crystal; case; method; Hirshfeld charge on P [e]; q_Hirshfeld of each terminal H on the central P [e]; Hirshfeld charge on the methanethiolato ligand [e]; Hirshfeld atomic spin population of phosphorus; spin population (Hirshfeld) of each terminal hydrogen attached to the central phosphorus; Hirshfeld spin population on the methanethiolato ligand
gaseous PH2(SMe)⁺; doublet, cation of: (methanethiolato)phosphine; ωB97X-D3(BJ); 0.36; 0.08; 0.47; 0.43; 0.05; 0.49